First-principles data

We ran r2SCAN on the (10-11) surface of CrNb4S8 [P63/mmc] (ending in half a plane of S over 2 S and 4 Nb) and found that its E_vac − EF is 5.1 eV.

When the (20-1) surface of Ti11Se4 [C2/m] (ending in TiSe over TiSe and Ti) is calculated with r2SCAN, the E_vac − EF is 3.9 eV.